pristine Cu(111), H2O adsorbed on a full inhibitor layer of butyl(dimethylamino)dimethylsilane (bound by SiMe2(nBu)(NMe2) → SiC8H20N* + ½ H2; 1.3 per nm²), 1.48 nm² surface unit cell / r²SCAN+rVV10 / minimum H(molecule)–Cu(surface) distance 2.69 Å / Bader net charge of the adsorbate -0.06 e